crystal  symmetry  case  method  remark  result  lab value
monoclinic MoAl5  C2/c  -  r2SCAN  -  lattice parameter a 8.493 Å; b-axis length 4.901 Å; c lattice constant 9.185 Å  -
tetragonal MoCr8  I4/mmm  -  HSE06  doubtful: it includes the strain energy of another functional's geometry  E_form 1.0 eV atom⁻¹  -
tetragonal LaScPd2  P4/mmm  -  OFR2  doubtful: it includes the strain energy of another functional's geometry  E_form -0.8 eV atom⁻¹  -
CoPt3  -  (111) film, about 11 Å thick, with Ti for the outermost Co  LDA  -  calculated energy gap 0.0 eV  -
TaCrB2  Pm  -  PBEsol  -  atomic volume 10 Å³/atom  -
rhombohedral La2Rh3Zn  R-3m  Zn_{Rh}[0] center, supercell of 24 atoms  PBEsol  -  near-Fermi-level density of states (DOS, window half-width ≈ 0.4 eV) 0.485 states/eV per atom  -
Mn2NiO8  -  Tc_{Mn} center in a sheet, on 1 of 6 sublattice sites  HSE06  -  EA 6.4 eV  -
monoclinic Nb2Mo2CN3(110)  P2/m  slab thickness = 12.7 Å  PET-MAD-S 1.6 (machine-learned potential)  -  specific surface energy 2.1 J/m²  -
trigonal ordered HfS0.5Se1.5  P3m1  Nb_{Hf} center (next to 3 S and 3 Se), on 1 of 8 sublattice sites  r²SCAN+D3(BJ)  -  lattice parameter a 3.692 Å; c lattice constant 12.21 Å; average of the 6 shortest interatomic distances from the doping site 2.574 Å; ΔV/V (per-atom volumes) -1.525 %  -
TiSi  -  slab cut parallel to the (010) plane, ~8 Å thick, outermost Ti replaced by Nb  PBEsol  -  workfunction 3.9 eV  -
Nb2TiSe6  -  As_{Se} center (next to 1 Nb and 2 Ti) in a sheet, on 1 of 18 sublattice sites  LDA  -  workfunction 5.3 eV  -
cubic ordered Mg0.75Zn0.25O  P-43m  Zn_{Mg}[0] center, supercell of 32 atoms  r2SCAN  -  average outward relaxation of the first-neighbor shell around the defect 0.018 Å; maximum change in position of a host atom 0.022 Å  -
rhombohedral RbLi2YCl6(11-20)  R-3  slab thickness = 9.7 Å  PBEsol  -  EA 2.7 eV  -
trigonal Sr2Ni3(10-10)  P-3m1  slab thickness = 7.0 Å  r2SCAN  -  near-Fermi-level density of states (DOS, window half-width ≈ 0.2 eV) 0.764 states/eV per atom; spin polarisation near the Fermi level -38.10 %; largest on-site spin moment 0.672 μ_B  -
tetragonal SiS2  I-42d  -  r2SCAN  -  bulk modulus B0 30 GPa  -
tetragonal YNbSi(100)  P4/nmm  slab thickness = 5.9 Å  LDA  -  near-Fermi-level density of states (DOS, window half-width ≈ 0.2 eV) 1.178 states/eV per atom  -
In3GaSb4  C2  Se substituting for Sb (site 1 of 2), 1 in 12  r2SCAN  doubtful: the cells may differ in a second way, such as a distortion that only some of them made, so their differences needn't come from the stated change  energy of substitution -0.7 eV  -
tetragonal BaPdGe3  I4mm  -  MACE-MPA-0 (machine-learned potential)  -  atomic volume 22 Å³/atom  -
AsTe2  -  (0001) film, about 11 Å thick  r²SCAN-L  -  near-Fermi-level density of states (DOS, window half-width ≈ 0.2 eV) 1.106 states/eV per atom  -
orthorhombic Ag2SnTe3(100)  Cmc21  slab thickness = 13.5 Å  HISS  -  calculated energy gap 1.4 eV  bulk Ag2SnTe3 (phase not stated): band gap 0.08 eV (electrical)
ScAlGe  I4/mmm  -  r2SCAN  -  lattice parameter a 3.951 Å; c lattice constant 13.73 Å; ρ_calc 4.479 g/cc; average nearest-neighbor distance 2.745 Å; closest atom–atom distance 2.744 Å  -
trigonal Cu2HfP2  P-3m1  Sc_{Hf} center, on 1 of 6 sublattice sites  HSE06  -  near-Fermi-level density of states (DOS, window half-width ≈ 0.4 eV) 0.092 states/eV per atom  -
rhombohedral BaHfP2(11-20)  R-3m  slab thickness = 3.9 Å  PBEsol  -  EA 2.9 eV  -
Zr4SO3H4Br4  R3m  -  SevenNet-l3i5+D3(BJ) (machine-learned potential)  -  E_form -1.6 eV atom⁻¹  -
tetragonal TaCu2Al  P4mm  -  LDA  -  near-Fermi-level density of states (DOS, window half-width ≈ 0.2 eV) 0.363 states/eV per atom; average Fermi velocity 5.916 10⁵ m/s  -
orthorhombic Mg2AgGaS4  Fmm2  -  PET-OMat-S (machine-learned potential)  -  atomic volume 23 Å³/atom  -
NaGaPH  Cmc21  -  PBEsol+D3(BJ)  -  calculated energy gap 1.9 eV  -
W5Ir4Ni  P4/mmm  (101) surface, 10.8 Å film  SOGGA  -  workfunction 4.5 eV  -
tetragonal W2Rh9Ga  P4/mmm  -  GAM  -  near-Fermi-level density of states (DOS, window half-width ≈ 0.4 eV) 0.756 states/eV per atom  -
xifengite (Fe5Si3)  -  Mo_{Fe} center (15-fold site), on 1 of 20 sublattice sites  PET-OMat-S (machine-learned potential)  -  energy of substitution 0.2 eV  -
monoclinic V4Cr3Mo2  Cm  -  r2SCAN  -  near-Fermi-level density of states (DOS, window half-width ≈ 0.4 eV) 0.740 states/eV per atom; E_mix (ref. V4Mo5 and V4Cr5, both C2/m) 30.09 meV per atom  -
monoclinic B5P2AsSb2  C2  -  PET-MAD-S 1.6 (machine-learned potential)  -  bulk modulus B0 135 GPa  -